## lithiowodginite (LiO8Ta3)
DFT (r2SCAN) results
fixed-lattice dE_VBM/dT at 300 K: 0.47 meV/K
ZPR_v at fixed lattice constants: 306 meV
VBM renormalization at 300 K without thermal expansion: 386 meV